## Nb$_5$Ge$_4$ (P1)
DFT (r2SCAN) results
shear modulus: 80 GPa
Young's modulus: 207 GPa

## AcPbGe (Cmcm)
DFT (r2SCAN) results
shear modulus: 25 GPa
Young's modulus: 64 GPa

## BiRh$_3$Te$_2$ (Cmcm)
r2SCAN+rVV10 results
shear modulus: 44 GPa
Young's modulus: 118 GPa

## A15 Mo$_3$Ge
DFT (r2SCAN) results
shear modulus: 127 GPa
Young's modulus: 327 GPa